First-principles data

According to r2SCAN+rVV10, one triplet O2 molecule in regular-density glassy SiO₂ (structure created by bond switching) (remark: this method missed its lab check on average over such films; the glass is a bond-switching model; the search can miss sites where the gas takes an electron or reacts) has a median E_a for permeation (highest transition state on the easiest route through the glass vs. the free gas, n = 5 cells) of 0.40 eV and a ZPE-corrected permeation barrier (highest point on the lowest-barrier path through the glass, relative to the free gas, median of 5 cells) of 0.46 eV. According to rev-vdW-DF2 on r2SCAN+rVV10 geometries, one H2O molecule in organosilicate glass (SiCOH) with CH3/Si = 1/3 (Si₃₀C₁₀O₅₅H₃₀ model) (remark: not checked against measurements; the glass is a bond-switching model; in some cells one of the path's saddles is unconfirmed, so the barrier may be too low, or a lower path may be missing) has a median E_a for permeation (highest transition state on the easiest route through the glass vs. the free gas, n = 5 cells) of 0.07 eV and a 5-cell median of the bottleneck energy on the easiest diffusion path through the glass, relative to the most stable site of 0.55 eV. According to r2SCAN on r2SCAN+rVV10 geometries, one Kr atom in amorphous phase of Si₃N₄ (at the migration bottleneck of one model cell, inside a ring containing 5 Si and 5 N, centre 1.04 Å from the nearest atom of the guest-free glass, minimum guest–host distance 2.20 Å (Kr–Si)) (remark: not checked against measurements; a learned potential made the glass; bonds of the glass change) has an activation energy of permeability (peak of the lowest-barrier path across the glass, gas-phase reference) of 9.36 eV and an activation energy for diffusion, from the most stable site to the top of the easiest path through the glass of 6.82 eV. According to r2SCAN+rVV10, one Cl2 molecule in amorphous phase of Si₄O₅N₂ (single-cell bottleneck in a ring containing 8 silicon, 3 nitrogen and 5 oxygen atoms, center-to-nearest-atom distance 2.13 Å in the pristine glass, closest approach 2.57 Å between Cl and O) (remark: not checked against measurements; a learned potential made the glass; for the intact gas, which may also react with the glass) has an activation energy of permeability (peak of the lowest-barrier path across the glass, gas-phase reference) of 4.25 eV, an activation energy for diffusion, from the most stable site to the top of the easiest path through the glass of 4.21 eV and a ZPE-corrected minus uncorrected permeation barrier of 0.06 eV. At the r2SCAN+rVV10 level, one triplet O2 molecule in amorphous phase of HfSiO₄ (one simulation cell's bottleneck, Hf4Si2O6 ring, centered 1.99 Å from the closest atom of the pristine glass, closest contact O···O = 2.45 Å) (remark: not checked against measurements; a learned potential made the glass; the search can miss sites where the gas takes an electron or reacts) shows an activation energy of permeability (peak of the lowest-barrier path across the glass, gas-phase reference) of 0.90 eV, an activation energy for diffusion, from the most stable site to the top of the easiest path through the glass of 1.31 eV and a ZPE-corrected minus uncorrected permeation barrier of 0.05 eV. At the PBE0-D3(BJ) on r2SCAN+rVV10 geometries level, one Ne atom in phosphosilicate glass with one P to eight Si (modelled as Si32P4O74) (at one cell's bottleneck, in a ring of 6 Si and 6 O atoms, centred 2.25 Å from the nearest atom of the undisturbed glass, closest contact Ne to O 2.46 Å) (remark: not checked against measurements; the glass is a bond-switching model; the top is approximate, as no saddle converged) shows an activation energy of permeability (peak of the lowest-barrier path across the glass, gas-phase reference) of 0.63 eV and an activation energy for diffusion, from the most stable site to the top of the easiest path through the glass of 0.70 eV. At the PBE0-D3(BJ) on r2SCAN+rVV10 geometries level, one Kr atom in hydrogenated amorphous silicon nitride (SiN:H) with 20% H (modelled as Si44N62H26) (at one cell's bottleneck, in a ring of 7 Si and 7 N atoms, centred 1.42 Å from the nearest atom of the undisturbed glass, closest contact Kr to H 2.19 Å) (remark: not checked against measurements; the glass is a bond-switching model; bonds of the glass change) shows an activation energy of permeability (peak of the lowest-barrier path across the glass, gas-phase reference) of 4.39 eV and an activation energy for diffusion, from the most stable site to the top of the easiest path through the glass of 4.01 eV. According to rev-vdW-DF2 on r2SCAN+rVV10 geometries, one CH4 molecule in hydrogenated a-Si containing 10 atomic percent hydrogen (represented by H₁₂Si₁₀₈) (in the bottleneck ring (11 Si) of one supercell, centered 2.05 Å from the nearest atom of the undistorted network, nearest contact 1.78 Å (H–Si)) (remark: not checked against measurements; a learned potential made the glass; bonds of the glass change; a lower path may be missing) has an activation energy of permeability (peak of the lowest-barrier path across the glass, gas-phase reference) of 4.75 eV and an activation energy for diffusion, from the most stable site to the top of the easiest path through the glass of 4.92 eV. According to r2SCAN+rVV10, one NO molecule in carbon-doped oxide (SiCOH) with two CH3 for every three Si (amorphous Si₂₇C₁₈O₄₅H₅₄ model) (diffusion bottleneck in a single cell, its center 1.58 Å from the closest atom of the guest-free glass, closest contact d(O–H) = 2.47 Å) (remark: not checked against measurements; the glass is a bond-switching model; the search can miss sites where the gas takes an electron or reacts) has an activation energy of permeability (peak of the lowest-barrier path across the glass, gas-phase reference) of 0.08 eV, an activation energy for diffusion, from the most stable site to the top of the easiest path through the glass of 0.41 eV and a ZPE-corrected minus uncorrected permeation barrier of 0.03 eV. At the r2SCAN+rVV10 level, one CO molecule in H-free amorphous silicon oxycarbide with 9 at.% C (Si₄₂C₁₀O₆₄ model) (remark: not checked against measurements; the glass is a bond-switching model; for the intact gas, which may also react with the glass) shows a median E_a for permeation (highest transition state on the easiest route through the glass vs. the free gas, n = 5 cells) of 0.48 eV, a ZPE-corrected permeation barrier (highest point on the lowest-barrier path through the glass, relative to the free gas, median of 5 cells) of 0.53 eV, a 5-cell median of the bottleneck energy on the easiest diffusion path through the glass, relative to the most stable site of 0.82 eV and a ZPE-corrected diffusion barrier (highest point on the lowest-barrier path through the glass, relative to the most stable site, median of 5 cells) of 0.85 eV. According to PBE0-D3(BJ) on r2SCAN+rVV10 geometries, one CO2 molecule in borophosphosilicate glass with a 3:2:14 molar ratio of boron to phosphorus to silicon (model composition Si₂₈B₆P₄O₇₅) (one simulation cell's bottleneck, Si6B2O8 ring, centered 2.46 Å from the closest atom of the pristine glass, closest contact O···O = 2.51 Å) (remark: not checked against measurements; the glass is a bond-switching model) has an activation energy of permeability (peak of the lowest-barrier path across the glass, gas-phase reference) of 0.98 eV and an activation energy for diffusion, from the most stable site to the top of the easiest path through the glass of 1.36 eV. According to r2SCAN on r2SCAN+rVV10 geometries, one H2O molecule in organosilicate glass (SiCOH) with 25% of its bridges as Si-CH₂-Si (Si₃₂C₁₆O₄₈H₃₂ model) (single-cell bottleneck in a ring containing 8 silicon, 2 carbon and 6 oxygen atoms, center-to-nearest-atom distance 1.51 Å in the pristine glass, closest approach 1.78 Å between H and O) (remark: not checked against measurements; the glass is a bond-switching model) has an activation energy of permeability (peak of the lowest-barrier path across the glass, gas-phase reference) of 0.19 eV and an activation energy for diffusion, from the most stable site to the top of the easiest path through the glass of 0.54 eV. At the PBE0-D3(BJ) on r2SCAN+rVV10 geometries level, one He atom in hydrogenated amorphous carbon (a-C:H) with 36% H (modelled as C96H54) (at one cell's bottleneck, centred 1.68 Å from the nearest atom of the undisturbed glass, closest contact He to H 1.77 Å) (remark: not checked against measurements; the glass is a bond-switching model) shows an activation energy of permeability (peak of the lowest-barrier path across the glass, gas-phase reference) of 0.41 eV and an activation energy for diffusion, from the most stable site to the top of the easiest path through the glass of 0.43 eV. At the PBE0-D3(BJ) on r2SCAN+rVV10 geometries level, one NH3 molecule in amorphous SiCN:H dielectric whose H atomic fraction is 21% (represented by Si₄₆N₃₂C₂₆H₂₈) (bottleneck in one amorphous cell, ringed by 9 Si, 4 C and 5 N atoms, centred 1.39 Å from the closest atom of the unperturbed matrix, shortest contact d(H–H) = 1.69 Å) (remark: not checked against measurements; the glass is a bond-switching model; for the intact gas, which may also react with the glass) shows an activation energy of permeability (peak of the lowest-barrier path across the glass, gas-phase reference) of 1.71 eV and an activation energy for diffusion, from the most stable site to the top of the easiest path through the glass of 2.28 eV. According to rev-vdW-DF2 on r2SCAN+rVV10 geometries, one HCl molecule in methyl-terminated OSG (SiCOH) with Me/Si = 1.0 (Si₂₂C₂₂O₃₃H₆₆ cell) (bottleneck of one cell, d(center–nearest atom) = 1.46 Å in the unperturbed host, guest–host d_min = 2.29 Å for H···H) (remark: not checked against measurements; the glass is a bond-switching model; the top is approximate, as no saddle converged) has an activation energy of permeability (peak of the lowest-barrier path across the glass, gas-phase reference) of 0.11 eV and an activation energy for diffusion, from the most stable site to the top of the easiest path through the glass of 0.49 eV. According to r2SCAN on r2SCAN+rVV10 geometries, one CO molecule in SiOCN (amorphous, 11 at% H, model formula Si₄₀O₄₀N₁₈C₁₀H₁₄) (at one cell's bottleneck, in a ring of 9 Si, 2 C, 4 N and 3 O atoms, centred 1.94 Å from the nearest atom of the undisturbed glass, closest contact C to H 2.32 Å) (remark: not checked against measurements; the glass is a bond-switching model; for the intact gas, which may also react with the glass) has an activation energy of permeability (peak of the lowest-barrier path across the glass, gas-phase reference) of 1.26 eV and an activation energy for diffusion, from the most stable site to the top of the easiest path through the glass of 1.41 eV. At the PBE0-D3(BJ) on r2SCAN+rVV10 geometries level, one He atom in amorphous GeS2 (at one cell's bottleneck, in a ring of 9 Ge and 9 S atoms, centred 2.38 Å from the nearest atom of the undisturbed glass, closest contact He to S 2.76 Å) (remark: not checked against measurements; a learned potential made the glass) shows an activation energy of permeability (peak of the lowest-barrier path across the glass, gas-phase reference) of 0.24 eV and an activation energy for diffusion, from the most stable site to the top of the easiest path through the glass of 0.28 eV. At the rev-vdW-DF2 on r2SCAN+rVV10 geometries level, one He atom in amorphous phase of Al₂SiO₅ (single-cell bottleneck in a ring containing 2 aluminum, 3 silicon and 5 oxygen atoms, center-to-nearest-atom distance 1.67 Å in the pristine glass, closest approach 2.08 Å between He and O) (remark: not checked against measurements; a learned potential made the glass) shows an activation energy of permeability (peak of the lowest-barrier path across the glass, gas-phase reference) of 0.99 eV and an activation energy for diffusion, from the most stable site to the top of the easiest path through the glass of 0.92 eV. At the r2SCAN on r2SCAN+rVV10 geometries level, one CO2 molecule in a-SiC:H with 42 at.% H (modeled as Si₄₀C₄₄H₆₀) (diffusion bottleneck in a single cell, its center 1.55 Å from the closest atom of the guest-free glass, closest contact d(O–H) = 1.92 Å) (remark: not checked against measurements; the glass is a bond-switching model; for the intact gas, which may also react with the glass) shows an activation energy of permeability (peak of the lowest-barrier path across the glass, gas-phase reference) of 2.50 eV and an activation energy for diffusion, from the most stable site to the top of the easiest path through the glass of 1.67 eV. At the r2SCAN on r2SCAN+rVV10 geometries level, one HCl molecule in non-crystalline SiO₂ with 1 mol of OH per 6 mol of Si (simulation cell Si₃₆O₇₅H₆) (diffusion bottleneck in a single cell, its center 2.42 Å from the closest atom of the guest-free glass, closest contact d(H–O) = 2.29 Å) (remark: not checked against measurements; the glass is a bond-switching model; a lower path may be missing) shows an activation energy of permeability (peak of the lowest-barrier path across the glass, gas-phase reference) of 0.58 eV and an activation energy for diffusion, from the most stable site to the top of the easiest path through the glass of 0.88 eV. At the r2SCAN+rVV10 level, one H2 molecule in SiBCN (amorphous, 8 at% H, model formula Si₂₈B₂₄N₅₄C₈H₁₀) (single-cell bottleneck in a ring containing 4 silicon, 3 boron and 7 nitrogen atoms, center-to-nearest-atom distance 1.89 Å in the pristine glass, closest approach 1.93 Å between H and N) (remark: not checked against measurements; the glass is a bond-switching model; for the intact gas, which may also react with the glass) shows an activation energy of permeability (peak of the lowest-barrier path across the glass, gas-phase reference) of 1.22 eV, an activation energy for diffusion, from the most stable site to the top of the easiest path through the glass of 1.40 eV and a ZPE-corrected minus uncorrected permeation barrier of 0.17 eV. According to PBE0-D3(BJ) on r2SCAN+rVV10 geometries, one N2 molecule in amorphous SiCN:H dielectric whose H atomic fraction is 39% (represented by Si₃₆N₂₂C₂₈H₅₄) (one simulation cell's bottleneck, Si13C10N3 ring, centered 1.78 Å from the closest atom of the pristine glass, closest contact N···H = 2.28 Å) (remark: not checked against measurements; the glass is a bond-switching model) has an activation energy of permeability (peak of the lowest-barrier path across the glass, gas-phase reference) of 0.47 eV and an activation energy for diffusion, from the most stable site to the top of the easiest path through the glass of 0.73 eV.